Calculations on Sr2GaTe4 [P21/m] with DFT-r2SCAN (remark: doubtful: the result may have an error that comes from the set-up or the analysis) yield a mean distance between the Sr site and its first-shell neighbors of 3.560 Å.